Simulation summary

We ran r2SCAN+rVV10//rev-vdW-DF2 on cyclo-CH(O)CHCHCHCHCH_ads at the Ru(10-11) surface (remark: the same calculation in rev-vdW-DF2 missed its lab check) and found that its ΔEf (vs. H2O(g), CH4(g), H2(g)) is 4.65 eV.

When Mo(111) with adsorbed MoO(CH3)Cl3 is calculated with optB88-vdW//rev-vdW-DF2 (remark: the same calculation in rev-vdW-DF2 missed its lab check; some starts fell apart, so it may be short-lived), the ΔE_form, energy zero set by solid Mo and CH4, HCl, H2O and H2 gases is -6.32 eV.